Computed values

* B2BaO6Ru (R-3): r²SCAN main component V_zz of the EFG tensor at O 8.05 ×10²¹ V/m², O quadrupolar asymmetry parameter η_Q 0.67, magnitude of C_Q(O) 4.98 MHz, highest NQR transition frequency for O 1.39 MHz
* CaFe2O6Sn (R3): r2SCAN+U electron DOS effective mass 2.6 m_0, effective density of states in the conduction band at 300 K 1.1e+20 cm^-3, separation between the lowest conduction band and the next one of the same spin 0.10 eV, energy of the opposite-spin conduction band minimum above the CBM 0.06 eV, valence-band hole effective mass 6.2 m_0, hole DOS effective mass 8.7 m_0
* CaGe2Pt (Cmcm): r²SCAN electronic density of states N(E_F) with SO coupling 0.30 per eV per atom
* Cu4Ge4La3 (Immm): r²SCAN average volume per atom 19.8 A^3/atom
* Be2F7K2Li (P-42_1m): r²SCAN mean K Bader volume 18.9 Å3, mean Li Bader volume 3.1 Å3, mean Be Bader volume 1.3 Å3, mean F Bader volume 16.6 Å3
* O8SiSn6 (F-43m): r²SCAN mean Sn Bader volume 24.2 Å3, mean Si Bader volume 2.9 Å3, mean O Bader volume 15.7 Å3
* FePd3Pt2 (Cmmm): r²SCAN bulk modulus 214 GPa
* Chevrel-phase MnMo6Se8 (R-3): r²SCAN D(E_F) 0.39 per eV per atom